Calculated properties

Sr(ClO4)2 (space group C2/m) was studied in HSE06, where its calculated E<sub>g</sub> equals 7.50 eV. Within HSE06, Na<sub>2</sub>Pt<sub>3</sub>S<sub>4</sub> (space group R-3m) is found to have a calculated E<sub>g</sub> of 2.32 eV.